When electrons in the conduction band of InN is calculated with HSE06 + SOC, the S (900 K, doping 1e+18 cm⁻³) is -287 uV/K and the S (900 K, doping 1e+19 cm⁻³) is -144 uV/K.